First-principles data

Pb2HgO2(SO4) (space group C2) was studied in r2SCAN with spin–orbit coupling, where its valence spin splitting equals 4 meV, its valence spin splitting coefficient α equals 0.09 eV Å, its conduction spin splitting equals 24 meV and its conduction spin splitting coefficient α equals 0.31 eV Å. Within r2SCAN with spin–orbit coupling, S₆Sb₂ScTl₃ (space group C2/m) is found to have a valence spin splitting of 0.00 meV, a valence spin splitting coefficient α of 0.00 eV Å, a conduction spin splitting of 0.00 meV and a conduction spin splitting coefficient α of 0.00 eV Å. PbBi4Te7 (space group P-3m1) was studied in r2SCAN with spin–orbit coupling, where its valence spin splitting equals 0.00 meV, its valence spin splitting coefficient α equals 0.00 eV Å, its conduction spin splitting equals 0.00 meV and its conduction spin splitting coefficient α equals 0.00 eV Å. Within r2SCAN with spin–orbit coupling, F₅H₃NP (space group P2₁/c) is found to have a valence spin splitting of 0.00 meV, a valence spin splitting coefficient α of 0.00 eV Å, a conduction spin splitting of 0.00 meV and a conduction spin splitting coefficient α of 0.00 eV Å. Within r2SCAN with spin–orbit coupling, BaCaBr4 (space group P2/c) is found to have a valence spin splitting of 0.00 meV, a valence spin splitting coefficient α of 0.00 eV Å, a conduction spin splitting of 0.00 meV and a conduction spin splitting coefficient α of 0.00 eV Å. Within r2SCAN with spin–orbit coupling, the cesium lead oxide Cs₂Pb₂O₃ (space group I2₁3) is found to have a valence spin splitting of 0.00 meV, a conduction spin splitting of 4 meV and a conduction spin splitting coefficient α of 0.21 eV Å. Within r2SCAN with spin–orbit coupling, C₇H₇N₃O₂ (space group Pc) is found to have a valence spin splitting of 0.00 meV and a conduction spin splitting of 0.00 meV. Within r2SCAN with spin–orbit coupling, scheelite CaCrO₄ is found to have a valence spin splitting of 0.00 meV, a valence spin splitting coefficient α of 0.00 eV Å, a conduction spin splitting of 0.00 meV and a conduction spin splitting coefficient α of 0.00 eV Å. Within r2SCAN with spin–orbit coupling, H₂IKSe (space group Pmma) is found to have a valence spin splitting of 0.00 meV, a valence spin splitting coefficient α of 0.00 eV Å, a conduction spin splitting of 0.00 meV and a conduction spin splitting coefficient α of 0.00 eV Å. Within r2SCAN with spin–orbit coupling, Br₂O₂Pb₂Zn (space group C2/m) is found to have a valence spin splitting of 0.00 meV, a valence spin splitting coefficient α of 0.00 eV Å, a conduction spin splitting of 0.00 meV and a conduction spin splitting coefficient α of 0.00 eV Å. HgZr4S8 (space group R-3m) was studied in r2SCAN with spin–orbit coupling, where its valence spin splitting equals 0.00 meV, its valence spin splitting coefficient α equals 0.00 eV Å, its conduction spin splitting equals 0.00 meV and its conduction spin splitting coefficient α equals 0.00 eV Å. Within r2SCAN with spin–orbit coupling, the thallium indium gallium fluoride TlIn₂GaF₆ (space group R-3) is found to have a valence spin splitting of 0.00 meV, a valence spin splitting coefficient α of 0.00 eV Å, a conduction spin splitting of 0.00 meV and a conduction spin splitting coefficient α of 0.00 eV Å. Within r2SCAN with spin–orbit coupling, the strontium gallium arsenide Sr₃Ga₂As₄ (space group C2/c) is found to have a valence spin splitting of 0.00 meV, a valence spin splitting coefficient α of 0.00 eV Å, a conduction spin splitting of 0.00 meV and a conduction spin splitting coefficient α of 0.00 eV Å. Within r2SCAN with spin–orbit coupling, Fr4PoS (space group P4/mmm) is found to have a valence spin splitting of 0.00 meV, a valence spin splitting coefficient α of 0.00 eV Å, a conduction spin splitting of 0.00 meV and a conduction spin splitting coefficient α of 0.00 eV Å. Within r2SCAN with spin–orbit coupling, the rubidium thallium lead fluoride RbTlPb₂F₆ (space group Amm2) is found to have a valence spin splitting of 26 meV, a valence spin splitting coefficient α of 0.32 eV Å, a conduction spin splitting of 5 meV and a conduction spin splitting coefficient α of 0.18 eV Å. Within r2SCAN with spin–orbit coupling, the francium rubidium sodium antimonide FrRbNaSb (space group P-3m1) is found to have a valence spin splitting of 0.00 meV, a valence spin splitting coefficient α of 0.00 eV Å, a conduction spin splitting of 0.00 meV and a conduction spin splitting coefficient α of 0.00 eV Å. Br₄Cl₈Pd₃Rb₆ (space group Amm2) was studied in r2SCAN with spin–orbit coupling, where its valence spin splitting equals 0.00 meV and its conduction spin splitting equals 0.00 meV. Within r2SCAN with spin–orbit coupling, Rb3KMg2H8 (space group P-3m1) is found to have a valence spin splitting of 0.00 meV, a valence spin splitting coefficient α of 0.00 eV Å, a conduction spin splitting of 0.00 meV and a conduction spin splitting coefficient α of 0.00 eV Å. the rubidium copper chloride Rb₂CuCl₃ (space group Pnma) was studied in r2SCAN with spin–orbit coupling, where its valence spin splitting equals 0.00 meV, its valence spin splitting coefficient α equals 0.00 eV Å, its conduction spin splitting equals 0.00 meV and its conduction spin splitting coefficient α equals 0.00 eV Å. Within r2SCAN with spin–orbit coupling, C₁₄H₁₈N₂O₄S (space group P-1) is found to have a valence spin splitting of 0.00 meV, a valence spin splitting coefficient α of 0.00 eV Å, a conduction spin splitting of 0.00 meV and a conduction spin splitting coefficient α of 0.00 eV Å. Hf₂N₂O (space group P1) was studied in r2SCAN with spin–orbit coupling, where its valence spin splitting equals 24 meV, its conduction spin splitting equals 0.00 meV and its conduction spin splitting coefficient α equals 0.07 eV Å. Within r2SCAN with spin–orbit coupling, CsIn4Br5 (space group I4/mmm) is found to have a valence spin splitting of 0.00 meV, a valence spin splitting coefficient α of 0.00 eV Å, a conduction spin splitting of 0.00 meV and a conduction spin splitting coefficient α of 0.00 eV Å. the lithium barium lanthanum sulfide LiBaLaS₃ (space group Pnma) was studied in r2SCAN with spin–orbit coupling, where its valence spin splitting equals 0.00 meV, its valence spin splitting coefficient α equals 0.00 eV Å, its conduction spin splitting equals 0.00 meV and its conduction spin splitting coefficient α equals 0.00 eV Å. the potassium thallium copper chloride KTlCu₂Cl₆ (space group R-3) was studied in r2SCAN with spin–orbit coupling, where its valence spin splitting equals 0.00 meV, its valence spin splitting coefficient α equals 0.00 eV Å, its conduction spin splitting equals 0.00 meV and its conduction spin splitting coefficient α equals 0.00 eV Å.